First-principles data

1. Mo₇N₈Ti [No. 156], F_N defect (site 2 of 4), 1 in 16: DFT-r2SCAN unit cell dimension a 5.763 Å, cell length c 5.643 Å, ⟨dNN⟩ (dopant site, 6-fold coordination) 2.373 Å, ΔV_atom/V_atom 1.644 %
2. ordered SnS₀.₅Se₁.₅ [No. 2], v_Se⁰ defect (site 3 of 3), 24-atom cell, from the pure elements: PET-OMAD-S+D3(BJ) (machine-learned potential) defect formation enthalpy ΔHf 1.5 eV
3. CdO₆Ti₂Zn [No. 146], v_Zn⁰ defect, 40-atom cell, from the pure elements: r2SCAN+D3(BJ)-ATM (remark: doubtful: it includes the strain energy of another functional's geometry) defect formation enthalpy ΔHf 6.5 eV
4. ordered In₀.₅Ga₀.₅Te [No. 166], (112̄0) facet, 6.4 Å film: vdW-DF-cx WF 4.3 eV
5. actinium dihydride [No. 225], (111) facet, 6.7 Å film: DFT-r2SCAN (remark: doubtful) D(E) averaged from about 0.2 eV below to about 0.2 eV above EF 0.546 states/eV per atom
6. Al₃NiRu [No. 107], (110) facet, 8.6 Å film: DFT-PBE D(E) averaged from about 0.2 eV below to about 0.2 eV above EF 0.442 states/eV per atom
7. Al₃GaO₈Zn₂ [No. 1], v_Zn⁰ defect (site 1 of 2), 28-atom cell: DFT-PBEsol net spin magnetic moment per cell 2 μ_B, largest local magnetic moment (spin contribution) 0.406 μ_B
8. Ge₇Si₅ [No. 1], Sb_Ge defect (next to 3 Ge and 1 Si), 1 in 21: PET-OMAD-S (machine-learned potential) energy of substitution 0.7 eV
9. MoSSe [No. 8], 2D form, 1 layer: vdW-DF electron affinity χ 4.2 eV
10. Sb2S3 [Pnma], sheet, 1 layer: PBE+D3(BJ) E_f -0.2 eV atom⁻¹
11. Hg2ZnTe3 [P1], Bi substituting for Te (site 3 of 6), 1 in 12: RPBE energy of substitution 1.5 eV
12. diopside (calcium magnesium metasilicate), Bi_Mg defect, 1 in 4: mBJ net spin magnetic moment per cell 1 μ_B, largest local magnetic moment (spin contribution) 0.407 μ_B
13. InN₃Sc₂ [No. 164], Zn_In defect, under +3% of biaxial strain in the (0001) plane ({111} on the underlying cubic axes), 1 in 4: PET-OMat-S (machine-learned potential) energy of substitution 0.7 eV
14. HfSiN2O [P21], Ga substituting for Si, 1 in 6: DFT-r2SCAN unit cell dimension a 5.877 Å, lattice constant b 5.140 Å, cell length c 5.964 Å, ⟨dNN⟩ (dopant site, 4-fold coordination) 1.884 Å, ΔV_atom/V_atom 2.419 %
15. rutile magnesium fluoride, Fᵢ⁰ defect, 24-atom cell: DFT-PBEsol net spin magnetic moment per cell 1 μ_B, largest local magnetic moment (spin contribution) 0.428 μ_B
16. α-GeTe [R3m], Sb substituting for Te, 1 in 16: DFT-PBE unit cell dimension a 4.205 Å, cell length c 10.86 Å, ⟨dNN⟩ (dopant site, 3-fold coordination) 2.807 Å, ΔV_atom/V_atom -1.192 %